First-principles data

When the gas-phase reaction AlMe2(NSi2H6) → AlMe2 + NSi2H6 (NSi2H6: disilylamido) is calculated with PBE0-D3(BJ) (remark: not checked against measurements), the BDE at 298 K is 462.6 kJ/mol and the ΔS of reaction at T = 298 K and p = 1 bar is 187 J/(mol K). We ran PBE0-D3(BJ) on the gas-phase reaction TaCl(NH2)4 → Ta(NH2)4 + Cl and found that its BDE at 298 K is 426.6 kJ/mol and its ΔS of reaction at T = 298 K and p = 1 bar is 138 J/(mol K). When the gas-phase reaction WCl5(OtBu) → WCl5 + OtBu is calculated with ωB97M(2)//PBE0-D3(BJ) (remark: not checked against measurements; spin-orbit coupling is treated only roughly), the BDE at 298 K is 299.0 kJ/mol. When the gas-phase reaction WF6(OMe2) → WF6 + Me2O is calculated with ωB97M(2)//PBE0-D3(BJ) (remark: this method missed its lab check; a ligand is only loosely held), the BDE at 298 K is 9.4 kJ/mol.